Calculated properties

crystal & space group & system & theory & remark & result & experimental value \\
\hline
C$_{6}$H$_{8}$Cl$_{6}$Cu$_{2}$N$_{4}$ & P-1, triclinic & ε$_{biax}$ = -0.8% in the (001) plane & r²SCAN+D3(BJ) & not the ground state & highest spin moment of any atom 0.579 μ_B; energy relative to the unstrained structure 0.217 meV/atom; ⟨σ$_{∥}$⟩ (tension positive) -0.344 GPa & - \\
chromium vanadate & C2/m, monoclinic & - & PBEsol & - & highest spin moment of any atom 2.152 μ_B & CrVO4 (Cmcm): ordered moment 2.1 μB (for Cr, 4.2 K) \\
zircon-type gadolinium vanadate & - & ε$_{biax}$ = +0.75% in the (100) plane & PBEsol & - & highest spin moment of any atom 6.785 μ_B; energy relative to the unstrained structure 1.248 meV/atom; ⟨σ$_{∥}$⟩ (tension positive) 2.269 GPa & - \\
gadolinium oxychloride & P4/nmm, tetragonal & - & GAM & - & highest spin moment of any atom 6.741 μ_B & - \\
KGeVCl$_{6}$ & C2, monoclinic & 90° spiral spin structure & LDA+U & - & highest spin moment of any atom 1.795 μ_B & - \\
Ba$_{3}$HfTiMnO$_{9}$ & P3m1, trigonal & - & mTASK & - & highest spin moment of any atom 3.229 μ_B & - \\
VSn3S7Se & P3m1 & -3% biaxial strain in the (0001) plane & HSE06+D3(BJ) & - & highest spin moment of any atom 1.147 μ_B & - \\
Sr$_{2}$NiF$_{6}$ (strontium nickel fluoride) & P-3m1, trigonal & - & rSCAN & - & highest spin moment of any atom 1.741 μ_B & - \\